Calculated properties

compound; space group; case; theory; remark; result
B2 IrAl; Pm-3m; Sn-on-Al substitution (SnAl), 1 in 16; PBEsol; doubtful; density of states within about 0.4 eV of the Fermi level 0.355 states/eV per atom
epsilon-Cu3Sn; Pmmn; -; r²SCAN; -; density of states within about 0.4 eV of the Fermi level 0.254 states/eV per atom
Cd3SeTe2; C2; -; r²SCAN; doubtful: the average over energy may be far from the value at the Fermi level itself, and can even change the other way; density of states within about 0.4 eV of the Fermi level 0.004 states/eV per atom
BaTiGe; P4/nmm; In-on-Ge substitution (InGe), under -1.6% of biaxial strain in the (001) plane, 25% In; RPBE; -; density of states within about 0.4 eV of the Fermi level 1.352 states/eV per atom
NbMoS2Se2; P-6m2; neutral Se vacancy, 24-atom cell; LDA; doubtful; density of states within about 0.4 eV of the Fermi level 0.471 states/eV per atom
ZrTiSi4; F222; Hf-on-Zr substitution (HfZr), 1 in 6; r²SCAN; -; density of states within about 0.4 eV of the Fermi level 0.339 states/eV per atom
WMoO2S2; P-6m2; Al-on-Mo substitution (AlMo), under -1% of biaxial strain in the (0001) plane (on the ordered crystal's own axes), 1 in 4; PBE+D3(BJ); doubtful; density of states within about 0.4 eV of the Fermi level 0.273 states/eV per atom
Zr2As3Se; P4mm; S-on-Se substitution (SSe), 1 in 4; r2SCAN+rVV10; -; density of states within about 0.4 eV of the Fermi level 0.209 states/eV per atom
CrHf2CN2; P3m1; -; PBEsol; -; "density of states within about 0.4 eV of the Fermi level 0.247 states/eV per atom; spin polarisation near the Fermi level -8.93 %; largest spin moment on one atom 1.779 μB"
Mn3SeTe2; P-3m1; neutral Te antisite on the Se site (TeSe), 24-atom cell; LDA; -; "density of states within about 0.4 eV of the Fermi level 0.818 states/eV per atom; spin polarisation near the Fermi level -43.27 %; net spin moment of the cell 49.79 μB; largest spin moment on one atom 3.957 μB"
In2NS; R-3m; -; PBEsol; -; density of states within about 0.4 eV of the Fermi level 0.247 states/eV per atom
MgCrPBr; Pmm2; -; r²SCAN; -; "density of states within about 0.4 eV of the Fermi level 0.357 states/eV per atom; spin polarisation near the Fermi level 100 %; largest spin moment on one atom 3.768 μB"